crystal  space group  system  functional  remark  result
germanium impurity at the CSL Σ5 (210)[001] symmetric tilt boundary in fcc rhodium  -  solute on the Rh site 1.2 Å away from the interface plane, boundary area of 0.81 nm² per solute atom  r2SCAN  this method missed its lab check  segregation energy from a substitutional site in bulk Rh (negative if bound) -0.84 eV
gaseous SeMeBr  -  name: bromo(methyl)selenium  binary-encounter-Bethe (BEB) theory on Hartree-Fock orbitals with an ωB97M-V threshold  this method missed its lab check  peak total electron-impact ionization cross section 11.2 Å²
interstitial O near the interface of amorphous Al2O3 on β-Ga2O3(-201)  -  3.1 Å into the amorphous Al2O3 from interface 1, bonded to 2 Al + 1 O at charge +2, bonded to 3 Al at charge -2  HSE06  one site in one model; its depth differs with its charge; this method missed its lab check  isotropic O-17 hyperfine coupling of the atom with the most spin (charge state -1) -44.8 MHz
O vacancy near the Si$_{4}$O$_{5}$N$_{2}$-on-Si(001) interface after F addition to the defect  -  0.6 Å on the silicon side of interface no. 2  HISS  one site in one model; shallow levels aren't counted  stable charge with the Fermi level at the VBM of Si 1 e; stable charge with the Fermi level at the CBM of Si -1 e
germanium diffusion along the CSL heterointerface of Rh(111) and O-terminated low-quartz SiO$_{2}$(0001)  -  domain-matched at 13:4 surface unit cells, 13.9° twist, SiO$_{2}$ carrying strains of -1.5% and -1.5%  PBEsol  the same calculation in r2SCAN missed its lab check; an idealized interface; metastable, as the host can rebuild around the defect  activation energy including any defect formation (along [-101]) 2.07 eV; activation energy including any defect formation (along [1-21]) 2.07 eV; activation energy in the easiest direction minus the bulk's -1.38 eV; activation energy in the easiest direction minus the bulk's, plus the segregation energy -2.10 eV
pristine Al(111)  -  F atom (bonded to Mo; F-Mo 1.86 Å; one of 2 alike) of intact adsorbed MoF6, surface concentration Γ = 0.91 nm⁻²  RPBE ΔSCF on r²SCAN+rVV10 geometries  not checked against measurements; at best metastable, as a reacted form is lower; a charge-transfer final state, so the main line may lie higher  core-level F 1s binding-energy shift (relative to F bonded to Mo in gaseous MoF6, after adding the adsorbate-free surface's work function) -5.22 eV
Ge(110), with one H on each top Ge atom, after adsorbing 0.7 O per nm²  -  removal of one surface atom as GeO(g), 1.36 nm² cell  rev-vdW-DF2//r²SCAN+rVV10  not checked against measurements; an upper bound  removal energy (at the easiest site found, with any ligands taken from the surface) 2.85 eV
transition state in the aqueous oxidation of the Ge-H bond of GeH(SiH3)2-H (a cluster model of SiGe) by H2O2 with HF  -  3 further explicit waters, etchant at 1 mol/L, its parts already together, one-step oxidation; at this point: Ge-O forms, H-O forms, Ge-H breaks, O-O breaks and H transfer  B3LYP-D4/C-PCM  -  Ge-H distance (bond to the leaving group) 1.649 Å; magnitude of the imaginary frequency 966 cm-1; Ge-O distance (forming bond) 2.979 Å; angle between the forming bond and the bond to the leaving group 9 degrees
hexagonal La$_{2}$O$_{3}$  -  Al-Zr pair (Al$_{La}$–Zr$_{La}$), charge 0, spin 1/2, about Cs symmetry, nucleus: O with 1 Zr at 2.05 Å and 3 La at 2.40 to 2.46 Å, 2.05 Å from the atom with the most spin, mean of 2 alike  r²SCAN on HSE06 geometries  this charge is never the stable one; in a test radical the isotropic part was over 25% off the all-electron value  isotropic ¹⁷O hyperfine coupling a -5.16 MHz; axial ¹⁷O hyperfine coupling b (A∥ = a + 2b) -4.68 MHz
the reaction MoCl5* + Al* → MoCl4* + AlCl* on Mo(110) precovered with 14.3 Al per nm²  -  1.12 nm² cell  harmonic transition-state theory on optB88-vdW//rev-vdW-DF2  the same calculation in rev-vdW-DF2 missed its lab check on clean surfaces' barriers; it may split as it lands; a lower path, on which other bonds change too, may exist; may be too fast, as any rise to the separated fragments isn't counted  log10 of the forward rate constant in s⁻¹ (200 °C, per site at unit coverages) 5.8; log10 of the forward rate constant in s⁻¹ (300 °C, per site at unit coverages) 7.2; log10 of the forward rate constant in s⁻¹ (400 °C, per site at unit coverages) 8.1
the reaction Ru(cymene)(chd)* → Ru(chd)* + cymene* on Ru(0001) precovered with 3.8 NH per nm²  -  1.59 nm² cell, chd: 1,3-cyclohexadiene, cymene: p-cymene  optB88-vdW//rev-vdW-DF2  the same calculation in rev-vdW-DF2 missed its lab check on clean surfaces' barriers; DFT didn't follow the whole path; the saddle is mainly another motion than the bond's breaking  activation barrier from the adsorbed reactant 1.29 eV
Ge4SeS3  P-1  Sb on S's site, an ordered alloy, on the 2i site with 3 Ge neighbours at a mean 2.44 Å  r²SCAN+rVV10  -  Bader charge of the Sb atom (defect charge +1) 0.13 e; Bader charge of the Sb atom (defect charge -1) -0.23 e
amorphous-phase Ga$_{2}$O$_{3}$  -  O atom (of a hydroxyl; neighbours Ga at 1.98 Å (which has 5 O), Ga at 2.01 Å (5 O); H at 0.970 Å; 0.97 Å from the defect) at interstitial H (charge -1; as a hydroxyl; nearest metals Ga at 2.4 Å, Ga at 2.5 Å, Ga at 2.8 Å, Ga at 3.0 Å and Ga at 3.0 Å)  r2SCAN  not checked against measurements; a learned potential made the glass; metals trap two of the electrons; includes a lasting rearrangement of the glass; without the cell's charged background, about 0.2 eV higher per unit of positive charge; with the core hole its sign may differ  initial-state O 1s binding-energy shift (relative to its element's mean in the defect-free film) -0.05 eV; initial-state O 1s binding-energy shift (relative to the same atom without the defect) -0.39 eV
TiB2  P6/mmm  Fe on Ti's site, rich limits set by the pure elements or spontaneous vacancies, ignoring other compounds  PBEsol on r²SCAN geometries  not checked against measurements; may not be converged with the cell's size  solution energy (Ti-rich, Fe from bulk Fe) 3.78 eV; solution energy (B-rich, Fe from bulk Fe) 0.39 eV
CHOH/Ir(111) with 3.1 acac nm⁻² preadsorbed  -  1.61 nm² cell, acac: acetylacetonate  rev-vdW-DF2  the layer rearranges into a lower form than its reference; the layer has a lower arrangement that the search missed; the search may have missed a lower arrangement of the layer  net Bader charge on the adsorbate -0.15 e; work function change on adsorption -0.07 eV; highest harmonic wavenumber of the adsorbate 3148 cm-1
hydroxylated monoclinic HfO$_{2}$(001), with 7.6 bridging OH per nm²  -  reaction O-H* + (O)2SiCl2* → (O)3SiCl* + HCl (later ligand exchange; following O-H* + SiCl4 → O-SiCl3* + HCl and then O-H* + O-SiCl3* → (O)2SiCl2* + HCl; the grafted Si is bonded to three O of the surface), simulation box cross-sectional area: 1.06 nm2  r²SCAN+rVV10  -  zero-point correction to the reaction energy (to the separated products) -0.13 eV
wurtzite AlN  P63mc  Ag on Al's site, net spin 2 μB at charge 0 and 1 μB at charge -1  HISS  such values missed their lab check  relaxation energy (charge 0, from the geometry of charge -1) 0.55 eV; Huang Rhys factor (charge 0, from the geometry of charge -1) 8.6; effective phonon energy (charge 0, along the 0/-1 configuration coordinate) 51 meV; relaxation energy (charge -1, from the geometry of charge 0) 0.58 eV; Huang Rhys factor (charge -1, from the geometry of charge 0) 8.7; effective phonon energy (charge -1, along the 0/-1 configuration coordinate) 54 meV
ordered Mg$_{0.75}$Cd$_{0.25}$Te  P$\bar{4}$3m  C interstitial defect, atomically ordered alloy  r²SCAN+rVV10  -  Bader charge of the C atom (defect charge +3) -0.92 e; Bader charge of the C atom (defect charge +2) -1.03 e; Bader charge of the C atom (defect charge +1) -1.12 e; Bader charge of the C atom (defect charge 0) -1.34 e; Bader charge of the C atom (defect charge -1) -1.67 e; Bader charge of the C atom (defect charge -2) -1.69 e
WSSe/WSSe bilayer whose lower layer has its Se side up and upper layer its Se side down (S-W-Se then Se-W-S from the bottom), sliding from AbA BcB to AbA CaC  -  at 4 GPa vertical pressure, sites listed from the bottom up, capitals for anions  optB86b-vdW  not checked against measurements; sensitive to the choice of valence shells  energy of a shear domain wall (Frenkel-Kontorova model) 1.485 eV/nm; energy of a tensile domain wall (Frenkel-Kontorova model) 2.338 eV/nm; width of a tensile domain wall (Frenkel-Kontorova model) 4.27 nm
rhombohedral LaAlO$_{3}$  -  Mg-Si pair (Mg$_{Al}$–Si$_{Al}$), charge 0, C1 symmetry, atom: the defect's Si, with 6 O as neighbours  r2SCAN  -  on-site force constant (stiffest axis, with all other atoms held) 30.4 eV/Å²; on-site force constant (middle axis, with all other atoms held) 23.0 eV/Å²; on-site force constant (softest axis, with all other atoms held) 22.4 eV/Å²
thermal ALD NiSi film on a NiSi(111) substrate with mixed Ni/Si termination, dosed with Ni(C5H4C2H5)2, then SiH$_{4}$  -  doses: 10 Pa for 2 s then 100 Pa for 10 s, with 5 s purges  a mean-field microkinetic model on r²SCAN+rVV10//rev-vdW-DF2 (worse than guessing on published processes)  this model missed its lab check; growth from the precursor alone may be false; the model has no sink for the precursor's carbon, so any that stays limits growth; no growth of NiSi; that may be false, as this functional puts deposition too far uphill; not yet steady  net Ni growth per cycle (100 °C) 0.043 atoms/nm²; net Si growth per cycle (100 °C) 0.089 atoms/nm²
Ti interstitial defect in hydrogenated amorphous silicon nitride with excess Si (SiN:H, 13 at.% H)  -  charge q = +2, E$_{F}$ − E$_{VBM}$ = E$_{g}$/2, mean of the per-cell minimum-energy sites  PBEsol on r²SCAN geometries  not checked against measurements; the glass is a bond-switching model; this method may prefer other sites  solution energy (against bulk Ti) 1.52 eV; solution energy (against a free Ti atom) -4.30 eV
stibnite Sb$_{2}$S$_{3}$  -  P interstitial defect, Δμ$_{i}$ = 0 for all elements, relative to the elemental phases  rev-vdW-DF2 with HSE06 band edges  a lower state may be missing; not checked against measurements  formation energy with Fermi level in mid gap 1.00 eV; most stable charge with Fermi level in mid gap 3 e
polar orthorhombic (Pca21) ZrO$_{2}$ with Ga on 3.12% of the cation sites and V on 3.12% of the cation sites  -  cell relaxed to zero stress, single Zr$_{30}$GaVO$_{64}$ SQS, all units switched together via the tetragonal structure  r2SCAN  the same calculation in r2SCAN+rVV10 missed its lab check; real films switch at far lower fields  intrinsic coercive field from the path's steepest slope (forward) 6.9 MV/cm; intrinsic coercive field from the path's steepest slope (backward) 5.4 MV/cm
BPSG (Si$_{28}$B$_{6}$P$_{4}$O$_{75}$ model, Si:B:P = 14:3:2)  -  reaction B-O + HBr → B-Br + H-O of one molecule with one B-O bond, attack on B with 3 O ligands, at one bond of length 1.37 Å selected for a low TS, leaving O attached to 1 B and 1 Si at 118° relative to the bond  transition-state theory on r²SCAN+rVV10  not checked against measurements; the glass is a bond-switching model; the attacked bond doesn't fully break; no tunnelling or back reaction  log10 of the prefactor in s⁻¹ (including the zero-point term, 900 °C) 11.6
Ni$_{2}$Al$_{3}$  P$\bar{3}$m1  Cd atom occupying a Ni lattice site, chemical potentials bounded by the elemental phases or spontaneous vacancy formation, competing compounds not considered  RPBE on r²SCAN geometries  not checked against measurements  solution energy (Ni-rich, Cd from bulk Cd) 2.57 eV; solution energy (Al-rich, Cd from bulk Cd) 1.08 eV
adsorbed SiCl on CoSi(100) (mixed Co/Si termination, 13.7 Si/nm² preadsorbed)  -  slab area 1.17 × 10⁻¹⁴ cm² per cell  r²SCAN+rVV10//rev-vdW-DF2  the same calculation in rev-vdW-DF2 missed its lab check on clean surfaces; the surface itself rearranges; the slab's lower magnetic state isn't used  formation energy (against SiH4(g), HCl(g) and H2(g)) -1.47 eV; change in adsorption energy from the clean surface (positive if weaker) 0.05 eV
a regular Si-N bond near the interface of Si3N4 on the polar faces of Al0.25Ga0.75N  -  1.1 Å into the amorphous Si3N4 from interface 2, the N face, (000-1), of Al0.25Ga0.75N against Si3N4, total charge 0, reaction: Si-N + H2O → Si-OH + H-N  r²SCAN + harmonic transition-state theory  one path at one site in one model; the bonds that change differ from those named; an end point may not be fully relaxed; may include a change elsewhere in the stack; more than one step, with one saddle converged; only H's modes are counted, with one too many at the saddle; no tunnelling; not checked against measurements  kinetic isotope effect on the forward rate, hydrogen over deuterium (at 125 °C) 1.3; kinetic isotope effect on the forward rate, hydrogen over deuterium (at 400 °C) 1.2
Cl-terminated Si$_{0.5}$Ge$_{0.5}$(100)-(2×1) (one Cl per dimer atom)  -  N atom (in H8NSi3; bonded to 3 Si) of reacted trisilylamine (split into ClH8NSi3 (with Cl from the slab, with no bond to the surface) and H (on Ge)), surface concentration Γ = 0.82 nm⁻²  r²SCAN ΔSCF on r²SCAN+rVV10 geometries  not checked against measurements; one random arrangement of the alloy; other products may be lower  core-level N 1s binding-energy shift (relative to N bonded to 3 Si in gaseous SiH3(NSi2H6)) -0.63 eV; initial-state part of the N 1s shift (relative to N bonded to 3 Si in gaseous SiH3(NSi2H6)) 0.47 eV; final-state (screening) part of the N 1s shift (relative to N bonded to 3 Si in gaseous SiH3(NSi2H6)) -1.10 eV
zinc-blende CdTe  F-43m  Ru on Cd's site, charge +2  r2SCAN  -  Bader charge of Te (one atom 2.5 Å from the defect's centre) -0.35 e; Bader charge of Te (mean over 3 atoms 2.6 Å from the defect's centre) -0.35 e; Bader charge of Cd (mean over 12 atoms 4.6 Å from the defect's centre) 0.59 e
hydroxylated wurtzite ZnO(10-10), with 3.0 terminal OH, 3.0 bridging OH and 3.0 H2O per nm²  -  reaction O-H* + AlCl3 → O-AlCl2* + HCl (first ligand exchange), 1.34 nm² cell  transition-state theory on r²SCAN+rVV10  this method missed its lab check on barriers; other bonds change too; the products lie above the transition state  log10 of the rate constant of crossing the barrier in s⁻¹ (from an intermediate, 100 °C) 4.8; log10 of the rate constant of crossing the barrier in s⁻¹ (from an intermediate, 200 °C) 6.6; log10 of the rate constant of crossing the barrier in s⁻¹ (from an intermediate, 300 °C) 7.9; log10 of the rate constant of crossing the barrier in s⁻¹ (from an intermediate, 400 °C) 8.7
gas-phase ion-pair formation e⁻ + CoCp(chd) → Co(chd)⁺ + Cp⁻ + e⁻  -  chd: 1,3-cyclohexadiene  B2GP-PLYP-D3(BJ)//ωB97X-D3(BJ)  not checked against measurements  thermochemical threshold energy at 0 K 9.24 eV